Calculated properties

With DFT (PBE), we obtain for In2GaP3 in Cmc21 a calculated density of 4.448 g/cm³, a mean nearest-neighbor separation of 2.450 Å, a length of lattice vector a of 12.29 Å, a unit-cell edge length b of 7.095 Å, a cell length c of 6.720 Å and a mean separation ⟨d⟩ between gallium and its 4 closest neighbors of 2.394 Å.

With DFT (PBE), we obtain for a (110) film of CoAl (about 8 Å thick) a density of electronic states g(E) within roughly 0.2 eV on either side of the Fermi level of 0.747 states/eV per atom.